Simulation summary

[DFT (r2SCAN)] Ta2Co (No. 140), Ta 4f core level, reference: tantalum, in space group 229: binding energy relative to the Fermi level = 22.18 eV, core-level shift = 0.58 eV, initial-state contribution to the core-level shift = 0.51 eV, final-state contribution to the core-level shift = 0.07 eV
[hybrid DFT (HSE06)] LaAu4Si2 (No. 65), Si 2p3/2 core level: binding energy relative to the Fermi level = 99.60 eV
[hybrid DFT (HSE06)] Sr2MoO4 (No. 71), Sr 3d5/2 core level (remark: The crystal has few states at the Fermi level, so the lifted electron may raise that level in the supercell, and the energy with it. In r2SCAN such crystals' lines lay up to 0.8 eV above those with the electron taken out): binding energy relative to the Fermi level = 132.40 eV
[DFT (r2SCAN)] yttrium dodecaboride (YB12) (No. 225), Y 3d core level, reference: yttrium, in space group 194: binding energy relative to the Fermi level = 155.65 eV, core-level shift = -0.15 eV, initial-state contribution to the core-level shift = -0.91 eV, final-state contribution to the core-level shift = 0.77 eV
[hybrid DFT (HSE06)] scandium monogermanide (ScGe) (No. 63), Sc 2p3/2 core level: binding energy relative to the Fermi level = 398.21 eV
[DFT (r2SCAN)] GdRh2Si2 (No. 139), Rh 3d core level, reference: rhodium, in space group 225: binding energy relative to the Fermi level = 307.67 eV, core-level shift = 0.47 eV, initial-state contribution to the core-level shift = 0.06 eV, final-state contribution to the core-level shift = 0.40 eV
[DFT (r2SCAN)] Ba2Nb5O9 (P4/mmm), Nb 3d core level, reference: niobium, in space group 229: binding energy relative to the Fermi level = 204.38 eV, core-level shift = 2.08 eV, initial-state contribution to the core-level shift = 2.07 eV, final-state contribution to the core-level shift = 0.01 eV
[hybrid DFT (HSE06)] AlB2-type TaB2 (P6/mmm), Ta 4f7/2 core level: binding energy relative to the Fermi level = 23.52 eV
[DFT (r2SCAN)] Hf3Si2 (P4/mbm), Si 2p core level, reference: silicon, in space group 227: binding energy relative to the Fermi level = 98.19 eV, core-level shift = -0.60 eV, initial-state contribution to the core-level shift = -0.34 eV, final-state contribution to the core-level shift = -0.26 eV
[DFT (r2SCAN)] FeTi4S8 (No. 12), S 2p core level, reference: 2H-TaS2, in space group 194: binding energy relative to the Fermi level = 161.30 eV, core-level shift = 0.49 eV, initial-state contribution to the core-level shift = 0.55 eV, final-state contribution to the core-level shift = -0.06 eV
[DFT (r2SCAN)] CaAu2Ge2 (No. 139), Ge 3d core level, reference: germanium, in space group 227: binding energy relative to the Fermi level = 29.14 eV, core-level shift = -0.22 eV, initial-state contribution to the core-level shift = 0.12 eV, final-state contribution to the core-level shift = -0.34 eV
[DFT (r2SCAN)] MnP-type PtGe (Pnma), Pt 4f core level, reference: platinum, in space group 225: binding energy relative to the Fermi level = 72.43 eV, core-level shift = 1.36 eV, initial-state contribution to the core-level shift = 0.73 eV, final-state contribution to the core-level shift = 0.63 eV
[DFT (r2SCAN)] ditungsten nitride (W2N) (No. 194), N 1s core level, reference: TiN, in space group 225: binding energy relative to the Fermi level = 398.05 eV, core-level shift = 0.88 eV, initial-state contribution to the core-level shift = 0.84 eV, final-state contribution to the core-level shift = 0.04 eV
[DFT (r2SCAN)] ordered Hg0.75Cd0.25Te (No. 215), Cd 3d core level, reference: cadmium, in space group 194: binding energy relative to the Fermi level = 404.70 eV, core-level shift = -0.50 eV, initial-state contribution to the core-level shift = -0.97 eV, final-state contribution to the core-level shift = 0.46 eV
[hybrid DFT (HSE06)] Ti2AlC (No. 160), Al 2p3/2 core level: binding energy relative to the Fermi level = 72.16 eV
[DFT (r2SCAN)] Li2BaMg2Si2 (R-3m), Li 1s core level, reference: lithium, in space group 229: binding energy relative to the Fermi level = 54.58 eV, core-level shift = -0.12 eV, initial-state contribution to the core-level shift = -0.68 eV, final-state contribution to the core-level shift = 0.56 eV
[DFT (r2SCAN)] Rb2Sc2InTe6 (No. 12), Te 3d core level, reference: NiTe2, in space group 164: binding energy relative to the Fermi level = 571.20 eV, core-level shift = -1.42 eV, initial-state contribution to the core-level shift = -1.87 eV, final-state contribution to the core-level shift = 0.45 eV
[DFT (r2SCAN)] LuAu3Al7 (No. 167), Al 2p core level, reference: aluminium, in space group 225: binding energy relative to the Fermi level = 72.73 eV, core-level shift = 0.03 eV, initial-state contribution to the core-level shift = -0.13 eV, final-state contribution to the core-level shift = 0.16 eV
[DFT (r2SCAN)] WAl2 (No. 181), W 4f core level, reference: tungsten, in space group 229: binding energy relative to the Fermi level = 30.31 eV, core-level shift = -1.09 eV, initial-state contribution to the core-level shift = -0.79 eV, final-state contribution to the core-level shift = -0.29 eV
[hybrid DFT (HSE06)] CuV2S4 (No. 227), Cu 2p3/2 core level: binding energy relative to the Fermi level = 928.35 eV
[DFT (r2SCAN)] Ti3B4 (Immm), Ti 2p core level, reference: titanium, in space group 194: binding energy relative to the Fermi level = 453.53 eV, core-level shift = -0.27 eV, initial-state contribution to the core-level shift = -0.57 eV, final-state contribution to the core-level shift = 0.29 eV
[DFT (r2SCAN)] Pd2B (No. 58), B 1s core level, reference: ZrB2, in space group 191: binding energy relative to the Fermi level = 188.20 eV, core-level shift = 0.30 eV, initial-state contribution to the core-level shift = 0.72 eV, final-state contribution to the core-level shift = -0.42 eV
[DFT (r2SCAN)] Cu2SnTe3 (No. 44), Te 3d core level, reference: NiTe2, in space group 164: binding energy relative to the Fermi level = 573.05 eV, core-level shift = 0.43 eV, initial-state contribution to the core-level shift = -0.09 eV, final-state contribution to the core-level shift = 0.52 eV
[DFT (r2SCAN)] MnGa4 (No. 229), Mn 2p core level, reference: ferromagnetic MnP, in space group 62: binding energy relative to the Fermi level = 638.71 eV, core-level shift = 0.01 eV, initial-state contribution to the core-level shift = -0.21 eV, final-state contribution to the core-level shift = 0.22 eV